Within DFT-r2SCAN, LaCoGe2 (Cmcm) is found to have a net magnetic moment μ of 0.0 μ_B/atom. SrBi6V4O20 (P-1) was studied in DFT-HSE06, where its net magnetic moment μ equals 0.0 μ_B/atom. triclinic MgMoO4 (P-1) was studied in DFT-r2SCAN, where its net magnetic moment μ equals 0.0 μ_B/atom. orthorhombic NaMgH3 (Pnma) was studied in DFT-r2SCAN, where its net magnetic moment μ equals 0.0 μ_B/atom. Ta2BC (Pmmn) was studied in DFT-r2SCAN, where its net magnetic moment μ equals 0.0 μ_B/atom. monoclinic CsSnCl3 (P2_1/c) was studied in r²SCAN+rVV10, where its net magnetic moment μ equals 0.0 μ_B/atom. monoclinic NaCr3O8 (C2/m) was studied in r²SCAN+U, where its net magnetic moment μ equals 0.0 μ_B/atom. Within r²SCAN+rVV10, monoclinic In3AsP2 (Cc) is found to have a net magnetic moment μ of 0.0 μ_B/atom. Na2P2S6 (P21/m) was studied in DFT-r2SCAN, where its net magnetic moment μ equals 0.0 μ_B/atom. tetragonal NdFe4Al8 (I4/mmm) was studied in DFT-r2SCAN (remark: 4f moments left out; the magnetic order is undecided), where its net magnetic moment μ equals 0.6 μ_B/atom. monoclinic Mo4O11 (Pc) was studied in r²SCAN+U, where its net magnetic moment μ equals 0.0 μ_B/atom. cubic MgHg3S4 (P-43m) was studied in r²SCAN+rVV10, where its net magnetic moment μ equals 0.0 μ_B/atom. Within DFT-r2SCAN, 19H-SiC (P3m1) is found to have a net magnetic moment μ of 0.0 μ_B/atom. tetragonal Nb5S4 (I4/m) was studied in DFT-r2SCAN, where its net magnetic moment μ equals 0.0 μ_B/atom. Within DFT-r2SCAN, Hf4AlC3 (P63/mmc) is found to have a net magnetic moment μ of 0.0 μ_B/atom. monoclinic Mg2Si2SbP3 (C2) was studied in DFT-r2SCAN, where its net magnetic moment μ equals 0.0 μ_B/atom. Zr3CuO (Cmcm) was studied in DFT-r2SCAN, where its net magnetic moment μ equals 0.0 μ_B/atom. Within vdW-DF3-opt2, Bi2OSe2 (P4/nmm) is found to have a net magnetic moment μ of 0.0 μ_B/atom. Within r²SCAN+U, cubic NbV2O7 (Pa-3) is found to have a net magnetic moment μ of 0.1 μ_B/atom. monoclinic YS2 (P2_1/c) was studied in DFT-r2SCAN, where its net magnetic moment μ equals 0.0 μ_B/atom. Within DFT-r2SCAN, SrAg6Ge2 (P4/mmm) is found to have a net magnetic moment μ of 0.0 μ_B/atom. Within DFT-r2SCAN, DyRe2Fe10 (Immm) (remark: 4f moments left out) is found to have a net magnetic moment μ of 1.8 μ_B/atom. RbFeF4 (Pmmn) was studied in r²SCAN+U, where its net magnetic moment μ equals 0.0 μ_B/atom. Within DFT-r2SCAN, rhombohedral Al2CO (R-3m) is found to have a net magnetic moment μ of 0.0 μ_B/atom.